Computed values

KCaCrO4F [P21/c], temperature: 300
functional: Boltzmann equation in PET-OMat, on a structure that the potential relaxed and DFT didn't
MLIP-BTE ⟨κ_lat⟩ at 300 K: 0.77 W/m·K
maximum directional lattice thermal conductivity κ_lat at T = 300 K (BTE with MLIP force constants): 0.93 W/m·K
phonon thermal conductivity κph in the direction where it is lowest, from the Boltzmann equation with an ML potential at 300 K: 0.59 W/m·K
lattice thermal conductivity anisotropy ratio κ_max/κ_min at 300 K (BTE, machine-learned potential): 1.57
mean phonon thermal conductivity κph at 300 K for isotopically pure material (Boltzmann transport, machine-learned force field): 0.77 W/m·K
average phonon linewidth as a percentage of frequency at 300 K from a BTE calculation with a machine learning potential (MLP): 7.95 %

KZnAs [P6_3/mmc], temperature: 300
functional: Boltzmann equation in PET-MAD, on a structure that the potential relaxed and DFT didn't
MLIP-BTE ⟨κ_lat⟩ at 300 K: 4.79 W/m·K
maximum directional lattice thermal conductivity κ_lat at T = 300 K (BTE with MLIP force constants): 6.38 W/m·K
phonon thermal conductivity κph in the direction where it is lowest, from the Boltzmann equation with an ML potential at 300 K: 1.61 W/m·K
lattice thermal conductivity anisotropy ratio κ_max/κ_min at 300 K (BTE, machine-learned potential): 3.96
mean phonon thermal conductivity κph at 300 K for isotopically pure material (Boltzmann transport, machine-learned force field): 4.89 W/m·K
average phonon linewidth as a percentage of frequency at 300 K from a BTE calculation with a machine learning potential (MLP): 1.51 %

Li2CuAlP2 [P-4m2], temperature: 300
functional: Boltzmann equation in PET-MAD, on a structure that the potential relaxed and DFT didn't
MLIP-BTE ⟨κ_lat⟩ at 300 K: 3.61 W/m·K
maximum directional lattice thermal conductivity κ_lat at T = 300 K (BTE with MLIP force constants): 3.98 W/m·K
phonon thermal conductivity κph in the direction where it is lowest, from the Boltzmann equation with an ML potential at 300 K: 2.86 W/m·K
lattice thermal conductivity anisotropy ratio κ_max/κ_min at 300 K (BTE, machine-learned potential): 1.39
mean phonon thermal conductivity κph at 300 K for isotopically pure material (Boltzmann transport, machine-learned force field): 3.68 W/m·K
average phonon linewidth as a percentage of frequency at 300 K from a BTE calculation with a machine learning potential (MLP): 2.60 %

TiRuTe [F-43m], temperature: 300
functional: Boltzmann equation in PET-MAD, on a structure that the potential relaxed and DFT didn't
MLIP-BTE ⟨κ_lat⟩ at 300 K: 18.61 W/m·K
maximum directional lattice thermal conductivity κ_lat at T = 300 K (BTE with MLIP force constants): 18.61 W/m·K
phonon thermal conductivity κph in the direction where it is lowest, from the Boltzmann equation with an ML potential at 300 K: 18.61 W/m·K
lattice thermal conductivity anisotropy ratio κ_max/κ_min at 300 K (BTE, machine-learned potential): 1.00
mean phonon thermal conductivity κph at 300 K for isotopically pure material (Boltzmann transport, machine-learned force field): 19.80 W/m·K
average phonon linewidth as a percentage of frequency at 300 K from a BTE calculation with a machine learning potential (MLP): 0.30 %

Ga6O3N4 [Cm], temperature: 300
functional: Boltzmann equation in PET-MAD, on a structure that the potential relaxed and DFT didn't
MLIP-BTE ⟨κ_lat⟩ at 300 K: 19.12 W/m·K
maximum directional lattice thermal conductivity κ_lat at T = 300 K (BTE with MLIP force constants): 29.58 W/m·K
phonon thermal conductivity κph in the direction where it is lowest, from the Boltzmann equation with an ML potential at 300 K: 7.75 W/m·K
lattice thermal conductivity anisotropy ratio κ_max/κ_min at 300 K (BTE, machine-learned potential): 3.82
mean phonon thermal conductivity κph at 300 K for isotopically pure material (Boltzmann transport, machine-learned force field): 19.62 W/m·K
average phonon linewidth as a percentage of frequency at 300 K from a BTE calculation with a machine learning potential (MLP): 0.81 %

Sn6As7P [C2], temperature: 300
functional: Boltzmann equation in PET-MAD, on a structure that the potential relaxed and DFT didn't
MLIP-BTE ⟨κ_lat⟩ at 300 K: 8.01 W/m·K
maximum directional lattice thermal conductivity κ_lat at T = 300 K (BTE with MLIP force constants): 8.59 W/m·K
phonon thermal conductivity κph in the direction where it is lowest, from the Boltzmann equation with an ML potential at 300 K: 7.40 W/m·K
mean phonon thermal conductivity κph at 300 K for isotopically pure material (Boltzmann transport, machine-learned force field): 8.27 W/m·K
four-phonon scattering fraction for heat-carrying phonons at 300 K (BTE, MLIP): 13.0 %
thermal-conductivity-weighted median phonon mean free path at 300 K from the BTE with a machine-learning interatomic potential: 106.9 nm

BaCu2O4 [Fmmm], temperature: 300
functional: Boltzmann equation in PET-MAD, on a structure that the potential relaxed and DFT didn't
MLIP-BTE ⟨κ_lat⟩ at 300 K: 11.57 W/m·K
maximum directional lattice thermal conductivity κ_lat at T = 300 K (BTE with MLIP force constants): 26.13 W/m·K
phonon thermal conductivity κph in the direction where it is lowest, from the Boltzmann equation with an ML potential at 300 K: 3.80 W/m·K
lattice thermal conductivity anisotropy ratio κ_max/κ_min at 300 K (BTE, machine-learned potential): 6.88
mean phonon thermal conductivity κph at 300 K for isotopically pure material (Boltzmann transport, machine-learned force field): 11.73 W/m·K
average phonon linewidth as a percentage of frequency at 300 K from a BTE calculation with a machine learning potential (MLP): 1.60 %

Y4O4S3 [Amm2], temperature: 300
functional: Boltzmann equation in PET-MAD, on a structure that the potential relaxed and DFT didn't
MLIP-BTE ⟨κ_lat⟩ at 300 K: 6.42 W/m·K
mean phonon thermal conductivity κph at 300 K for isotopically pure material (Boltzmann transport, machine-learned force field): 6.44 W/m·K
average phonon linewidth as a percentage of frequency at 300 K from a BTE calculation with a machine learning potential (MLP): 1.63 %
off-diagonal fraction κOD/κL at 300 K (phonon Boltzmann transport, MLFF): 4.10 %
four-phonon scattering fraction for heat-carrying phonons at 300 K (BTE, MLIP): 6.2 %
thermal-conductivity-weighted median phonon mean free path at 300 K from the BTE with a machine-learning interatomic potential: 16.7 nm